Computed values

compound	case	method	principal ¹⁴N hyperfine value (smallest in size) [MHz]	principal ¹⁴N hyperfine value (middle in size) [MHz]	principal ¹⁴N hyperfine value (largest in size) [MHz]	core-polarization part of the isotropic ¹⁴N hyperfine coupling [MHz]
beta-silicon nitride	Fe interstitial defect, charge +1, spin 3/2, about S6 symmetry, nucleus: N with 3 Si at 1.75 to 1.76 Å, 2.44 Å from the atom with the most spin, mean of 6 alike	HSE06	1.77	1.79	3.65	-0.22